orthorhombic Cs2SbF5 (space group No. 63) / r²SCAN+rVV10 / average volume per atom: 20.4 Å^3/atom
monoclinic Ta3C (space group No. 12), slab: large / RPBE / E_ads(H) from RPBE: -1.23 eV / E_ads(N) from RPBE: -2.58 eV / RPBE adsorption energy of H relative to that of N: 1.35 eV
Li2SrBi2 (space group P4/nmm) / r²SCAN+rVV10 / ΔEf: -0.77 eV atom⁻¹
orthorhombic Ca2LaIr (space group No. 62), (0 1 0) surface / r²SCAN+rVV10 / electron work function: 2.72 eV
orthorhombic Cu2TiS4 (space group No. 74), (2 1 1) surface / r2SCAN meta-GGA / specific surface energy: 0.49 J m-2
tetragonal AgMg2AlTe4 (space group No. 121) / the study of doping limits (r²SCAN+rVV10, against HSE06's band edges) / n-type doping limit below the conduction band minimum: 1.08 eV / p-type pinning level E_pin − E_VBM: 0.62 eV
orthorhombic MoAl2 (space group No. 63), (1 3 1) surface, slab: large / RPBE / E_ads(C) from RPBE: 1.86 eV / E_ads(O) from RPBE: -1.28 eV / RPBE adsorption energy of C relative to that of O: 3.15 eV
SiSeS (space group P21/c), interstitial Al / r²SCAN+rVV10, against HSE06's band edges / donor CTL below the CB minimum: 1.66 eV / acceptor level above the VBM: 2.04 eV / deepest defect level measured from the nearest band edge: 1.66 eV
tetragonal SrIrBe (space group No. 129) / r²SCAN+rVV10 / average volume per atom: 24.6 Å^3/atom
Ti10Ga3Sb3 (space group Fmm2), (100) surface / learned potential, on a structure that it relaxed and DFT didn't / CO adsorption energy from a machine learning potential (structure relaxed with that potential, not DFT): -2.33 eV
CuAlSiO4 (space group I-4) / r2SCAN meta-GGA / total magnetic moment per atom: 0.00 Bohr magnetons per atom
rhombohedral CdIn4As4S (space group No. 160), F interstitial / a hydrogen-like model (on r²SCAN+rVV10's band mass) (remark: a hydrogen-like estimate) / acceptor level above the VBM: 0.04 eV / deepest defect level measured from the nearest band edge: 0.04 eV
afwillite (Ca3Si2O6(OH)2·2H2O) / r²SCAN+rVV10 / ΔEf: -2.39 eV atom⁻¹ [experiment: Ca3Si2O7(H2O)3 (phase not stated): formation enthalpy = -1143.2 kcal/mol (single crystal, 298 K)]
CoGa11Se30 (space group P1), (010) surface / r²SCAN+rVV10 / specific surface energy: 0.16 J m-2
rhombohedral Ni7Cu3 (space group No. 166) / r2SCAN meta-GGA / shear modulus G: 88 GPa / tensile modulus: 231 GPa
monoclinic Ti5NbC4 (space group No. 12) / r2SCAN meta-GGA / ΔEf: -0.80 eV atom⁻¹